Calculated properties

With transition-state theory on HSE06-D3(BJ)//r²SCAN+rVV10, we obtain for the reaction GeH4(g) + Cl* → GeH3* + HCl(g) (exchange with a surface group; the two bonds swap partners) at a surface Si atom that is rebonded to a step on Cl/Si(001)-(2×1) with rebonded SB-type steps (4.73 nm² surface cell) (remark: not checked against measurements) a decadic logarithm of the rate per available site in 1/s, from the gas phase over the barrier, at 1 Torr and 400 °C of -7.5, a decadic logarithm of the rate per available site in 1/s, from the gas phase over the barrier, at 1 Torr and 600 °C of -4.9, a decadic logarithm of the rate per available site in 1/s, from the gas phase over the barrier, at 1 Torr and 800 °C of -3.3, a decadic logarithm of the rate per available site in 1/s, from the gas phase over the barrier, at 1 Torr and 1000 °C of -2.1, a log10(k/s⁻¹) from the adsorbed state at 400 °C of -0.1 and a log10(k/s⁻¹) from the adsorbed state at 600 °C of 2.8. Calculations on the etch step (*O)2(*S)SiF + H(g) → (*O)(*S)SiF• + *OH (H• breaking the Si-O back bond, from the O side; S in place of one of the site's O neighbours) on α-cristobalite SiO2(101) with a single-silanol density of 4.9 × 10^14 cm⁻² (1.63 nm² surface cell) with transition-state theory on HSE06-D3(BJ)//r²SCAN+rVV10 (remark: this method missed its lab check on barriers; a lower path may exist; semilocal DFT tends to lower or remove radicals' barriers) yield a log10 of the rate in s⁻¹ at which a free site reacts over the barrier with the gas at 1 Torr, 25 °C of -22.4, a log10 of the rate in s⁻¹ at which a free site reacts over the barrier with the gas at 1 Torr, 250 °C of -10.5 and a log10 of the rate in s⁻¹ at which a free site reacts over the barrier with the gas at 1 Torr, 600 °C of -4.2. With transition-state theory on ωB97M-V//r²SCAN+rVV10, we obtain for the reaction SiHCl3(g) + H* → SiHCl2* + HCl(g) (exchange with a surface group; the two bonds swap partners) at a surface Ge atom on Ge(110)-H surface (1.36 nm² surface cell) (remark: not checked against measurements) a decadic logarithm of the rate per available site in 1/s, from the gas phase over the barrier, at 1 Torr and 300 °C of -17.9, a decadic logarithm of the rate per available site in 1/s, from the gas phase over the barrier, at 1 Torr and 400 °C of -14.9, a decadic logarithm of the rate per available site in 1/s, from the gas phase over the barrier, at 1 Torr and 500 °C of -12.6, a log10(k/s⁻¹) from the adsorbed state at 300 °C of -9.2, a log10(k/s⁻¹) from the adsorbed state at 400 °C of -6.0 and a log10(k/s⁻¹) from the adsorbed state at 500 °C of -3.5. With transition-state theory on ωB97M-V//r²SCAN+rVV10, we obtain for the etch step (*Ge)2(*GeF)SiF + HF(g) → (*Ge)2SiF2 + *GeHF (HF breaking the Si-Ge dimer bond) on Si0.5Ge0.5(100)-(2×1), with one F on each dimer atom (site with one Si atom initially bonded to one F (1.59 Å) and three Ge (2.38, 2.39, 2.46 Å), 1.22 nm² surface cell) (remark: r2SCAN+rVV10 missed its lab check on barriers; one random arrangement of the alloy) a log10 of the rate in s⁻¹ at which a free site reacts over the barrier with the gas at 1 Torr, 25 °C of -13.4, a log10 of the rate in s⁻¹ at which a free site reacts over the barrier with the gas at 1 Torr, 250 °C of -6.3, a log10 of the rate in s⁻¹ at which a free site reacts over the barrier with the gas at 1 Torr, 600 °C of -2.5, a log10(k/s⁻¹) from the adsorbed state at 25 °C of -9.9, a log10(k/s⁻¹) from the adsorbed state at 250 °C of -0.1 and a log10(k/s⁻¹) from the adsorbed state at 600 °C of 5.2.